First-principles data

Ca-substituted wurtzite ZnO (41.7% cation-site substitution), zero pressure, one Zn28Ca20O48 SQS, single-domain state
functional: PBEsol
remark: not checked against measurements
elastic tensor component C11: 149 GPa
elastic tensor component C12: 101 GPa
elastic tensor component C13: 92 GPa
elastic tensor component C33: 92 GPa
elastic tensor component C44: 34 GPa

wurtzite GaN with Y on 33.3% of the cation sites, (0001) film at 0% biaxial strain, one quasi-random Ga32Y16N48 cell, single domain
functional: LDA
remark: not checked against measurements
elastic tensor component C11: 238 GPa
elastic tensor component C12: 132 GPa
elastic tensor component C13: 123 GPa
elastic tensor component C33: 214 GPa
elastic tensor component C44: 61 GPa